Simulation summary

crystal, symmetry, system, theory, result
orthorhombic RbKMgSnTe4, "I222, orthorhombic", -, MACE-MPA-0 (machine-learned potential), mean atomic volume 38 Å³/atom
graphite (carbon), "P6_3/mmc, hexagonal", +1.5% uniaxial strain along [1-100], LDA, strain energy 5.300 meV atom⁻¹; uniaxial stress (tension positive) 16.05 GPa
CoCu4Al7, Cmm2, at 8 GPa, r²SCAN, mean atomic volume 13 Å³/atom
tetragonal Nb8V, "I4/mmm, tetragonal", -1.6% uniaxial strain along [001], r²SCAN, unit cell dimension a 9.870 angstrom; lattice parameter c 3.219 angstrom; density 8.412 g/cm3; mean nearest-neighbor separation 2.789 angstrom; shortest bond length from Nb to its first coordination sphere 2.771 angstrom; d_max from Nb to its first coordination shell 3.341 angstrom